Simulation summary

Within HSE06+D3, zinc-blende cadmium sulfide is found to have a computed direct band gap of 2.20 eV. Measurements on it find a band gap of 2.5 eV (β, zincblende). Within r²SCANh, CsLaP₄O₁₂ [P2₁] is found to have a computed direct band gap of 7.00 eV. Pb₂Nb₂O₃(SeO₃)₄ [C2/c] was studied in optB86b-vdW, where its computed direct band gap equals 2.71 eV. Within SCAN, α-beryllium hydride is found to have a computed direct band gap of 5.97 eV. Within HSE06, scheelite-type europium(II) tungstate is found to have a computed direct band gap of 2.20 eV. Within PBEsol, In(OH)₃ (indium hydroxide) [R3̄] is found to have a computed direct band gap of 2.96 eV. In experiments on In(OH)3 (Im-3), the band gap is 5.15 eV. Within HISS, ilmenite iron(II) titanate [R3̄] (cell and ions relaxed in r2SCAN+U) is found to have a computed direct band gap of 3.69 eV. Within r²SCANh, zinc-blende magnesium sulfide (r²SCAN-relaxed geometry) is found to have a computed direct band gap of 4.72 eV.